First-principles data

Task: estimate the r²SCAN+rVV10 with HSE06 band edges result for MgF2(101) with a LaRu2(111) overlayer (remark: this method failed a lab check: a barrier's change between two metals on one substrate).
Answer: Schottky barrier height for electrons 1.91 eV and Schottky barrier height for holes 7.72 eV

Task: estimate the r²SCAN+rVV10 with HSE06 band edges result for the Pb(111)/1L-MoSe2 contact (remark: this method failed a lab check: a barrier's change between two contacts, against spectra).
Answer: Schottky barrier height for electrons 0.452 eV and Schottky barrier height for holes 1.353 eV

Q: What does r²SCAN+rVV10 with HSE06 band edges give for CdTe(110) with an YGa2(10-11) overlayer (remark: this method failed a lab check: a barrier's change between two metals on one substrate)?
A: The Schottky barrier height for electrons is 0.10 eV and the Schottky barrier height for holes is 1.19 eV.

Q: What does r²SCAN+rVV10 with HSE06 band edges give for the Ru(0001)–SrO-ended SrTiO3(001) (cubic perovskite type) interface (remark: the interface didn't stay intact)?
A: The Schottky barrier height for electrons is 1.31 eV.

Task: estimate the r²SCAN+rVV10 with HSE06 band edges result for ZnO(10-10) with a CoGe2(110) overlayer (remark: this method failed a lab check: a barrier's change between two metals on one substrate).
Answer: Schottky barrier height for electrons 0.12 eV and Schottky barrier height for holes 2.41 eV

Q: What does r²SCAN with HSE06 band edges give for the Ag3Sb/diamond(111) interface (remark: this method failed its lab check)?
A: The Schottky barrier height for electrons is 4.25 eV and the Schottky barrier height for holes is 1.05 eV.

Q: What does r²SCAN with HSE06 band edges give for the Hf5Si3/AlGaN2(0001) interface (remark: this method failed its lab check)?
A: The Schottky barrier height for electrons is 0.73 eV and the Schottky barrier height for holes is 3.46 eV.

Task: estimate the r²SCAN+rVV10 with HSE06 band edges result for BaZrO3(100) with a NiSb(10-11) overlayer (remark: this method failed a lab check: a barrier's change between two metals on one substrate).
Answer: Schottky barrier height for electrons 1.61 eV and Schottky barrier height for holes 3.07 eV

Q: What does r²SCAN with hybrid band edges, after melting in r²SCAN give for amorphous Al2O3 on SiGe (remark: this method failed its lab check)?
A: The conduction band offset (Al2O3 relative to SiGe) is 2.037 eV and the valence band offset (hole barrier) is 4.332 eV.

Task: estimate the r²SCAN+rVV10 with HSE06 band edges result for Fm-3m YSe(100) on I-42d CuPN2(101) (remark: this method failed a lab check: a barrier's change between two metals on one substrate).
Answer: Schottky barrier height for electrons 1.57 eV and Schottky barrier height for holes 1.71 eV

Task: estimate the r²SCAN+rVV10 with HSE06 band edges result for B4C(010) with a NbGa3(001) overlayer (remark: this method failed a lab check: a barrier's change between two metals on one substrate).
Answer: Schottky barrier height for electrons 2.15 eV and Schottky barrier height for holes 1.63 eV

Task: estimate the r²SCAN with hybrid band edges result for the amorphous Hf0.7Ta0.3O2.15/SiGe3 insulator-semiconductor interface (remark: a learned potential made the glass; this method failed its lab check).
Answer: conduction band offset (Hf0.7Ta0.3O2.15 relative to SiGe3) 1.61 eV and valence band offset (hole barrier) 3.33 eV

Task: estimate the r²SCAN with HSE06 band edges result for ZrMo2 on diamond(111) (remark: this method failed its lab check).
Answer: Schottky barrier height for electrons 4.18 eV and Schottky barrier height for holes 1.12 eV

Task: estimate the r²SCAN with hybrid band edges result for the amorphous AlScO3/GaAs insulator-semiconductor interface (remark: a learned potential made the glass; this method failed its lab check).
Answer: conduction band offset (AlScO3 relative to GaAs) 2.325 eV and valence band offset (hole barrier) 2.975 eV

Q: What does r²SCAN+rVV10 with HSE06 band edges give for the Na(110)–MgO(110) (rock salt type) interface?
A: The Schottky barrier height for electrons is 2.30 eV.

Task: estimate the r²SCAN+rVV10 with HSE06 band edges result for Sr2PdO3(001) with a Ni2B(110) overlayer (remark: this method failed a lab check: a barrier's change between two metals on one substrate).
Answer: Schottky barrier height for electrons 0.51 eV and Schottky barrier height for holes 1.52 eV

Task: estimate the r²SCAN with hybrid band edges result for the amorphous B0.5Ti0.5O1.07N0.46/SiGe3 insulator-semiconductor interface (remark: a learned potential made the glass; this method failed its lab check).
Answer: conduction band offset (B0.5Ti0.5O1.07N0.46 relative to SiGe3) 1.138 eV and valence band offset (hole barrier) 2.112 eV

Q: What does r²SCAN with HSE06 band edges give for the NiAs2/AlGaN2(10-10) interface (remark: this method failed its lab check)?
A: The Schottky barrier height for electrons is 1.47 eV and the Schottky barrier height for holes is 2.71 eV.

Task: estimate the r²SCAN with hybrid band edges result for the amorphous MgSiO3/Ge7Sn insulator-semiconductor interface (remark: a learned potential made the glass; this method failed its lab check).
Answer: conduction band offset (MgSiO3 relative to Ge7Sn) 3.908 eV and valence band offset (hole barrier) 3.934 eV

Q: What does r²SCAN with HSE06 band edges give for the NbC/GaP(001) interface (remark: this method failed a lab check: a barrier's change between two contacts on one III–V crystal; this method failed a lab check: a barrier's change between two nitrides or other such compounds on Si or Ge)?
A: The Schottky barrier height for electrons is 1.05 eV and the Schottky barrier height for holes is 1.18 eV.

Q: What does r²SCAN+rVV10 with HSE06 band edges give for the Cu(111)–C(110) (diamond structure) interface?
A: The Schottky barrier height for electrons is 4.02 eV.

Task: estimate the r²SCAN with HSE06 band edges result for LaPt5 on InAlAs2(001) (remark: this method failed its lab check).
Answer: Schottky barrier height for electrons 0.49 eV and Schottky barrier height for holes 0.87 eV

Q: What does r²SCAN+rVV10 with HSE06 band edges give for InSe(0001) [P-6m2] with a RhTe(10-11) overlayer (remark: this method failed a lab check: a barrier's change between two metals on one substrate)?
A: The Schottky barrier height for electrons is 0.09 eV and the Schottky barrier height for holes is 1.01 eV.

Task: estimate the r²SCAN with HSE06 band edges result for FeAl on α-Ga2O3(0001) (remark: this method failed its lab check).
Answer: Schottky barrier height for electrons -0.06 eV and Schottky barrier height for holes 4.69 eV

Task: estimate the r²SCAN+rVV10 with HSE06 band edges result for P6/mmm La10Si8O3(10-10) on R3m MoS2(0001) (remark: this method failed a lab check: a barrier's change between two metals on one substrate).
Answer: Schottky barrier height for electrons 0.40 eV and Schottky barrier height for holes 1.01 eV

Task: estimate the r²SCAN+rVV10 with HSE06 band edges result for NaMgF3(001) with an Ir2Si(010) overlayer (remark: this method failed a lab check: a barrier's change between two metals on one substrate).
Answer: Schottky barrier height for electrons 3.62 eV and Schottky barrier height for holes 5.99 eV

Task: estimate the r²SCAN+rVV10 with HSE06 band edges result for the PdBi2/1L-InSe contact (remark: this method failed a lab check: a barrier's change between two contacts, against spectra).
Answer: Schottky barrier height for electrons 0.099 eV and Schottky barrier height for holes 2.313 eV

Task: estimate the r²SCAN+rVV10 with HSE06 band edges result for Pm-3m SrMg(100) on P63/mmc BaAgSb(10-10) (remark: this method failed a lab check: a barrier's change between two metals on one substrate).
Answer: Schottky barrier height for electrons 0.48 eV and Schottky barrier height for holes -0.13 eV

Q: What does r²SCAN with HSE06 band edges give for the TiSi2/Si(001) interface (remark: this method failed its lab check)?
A: The Schottky barrier height for electrons is 0.45 eV and the Schottky barrier height for holes is 0.67 eV.
As measured, TiSi2 on Si has a Schottky barrier for electrons of 0.6 eV (n-type) and a Schottky barrier for holes of 0.49 eV (p-type).

Task: estimate the r²SCAN with hybrid band edges result for the amorphous Y0.7Ta0.3O1.8/GaN insulator-semiconductor interface (remark: a learned potential made the glass; this method failed a lab check: barrier for electrons).
Answer: conduction band offset (Y0.7Ta0.3O1.8 relative to GaN) 1.446 eV

Task: estimate the r²SCAN+rVV10 with HSE06 band edges result for the TiSe2/1L-α-In2Se3 (octahedral In down) contact (remark: this method failed a lab check: a barrier's change between two contacts, against spectra).
Answer: Schottky barrier height for electrons 0.127 eV and Schottky barrier height for holes 1.41 eV

Q: What does r²SCAN with HSE06 band edges give for the BaSi/Si(001) interface, with interfacial As (remark: this method failed its lab check)?
A: The Schottky barrier height for electrons is 0.37 eV and the Schottky barrier height for holes is 0.75 eV.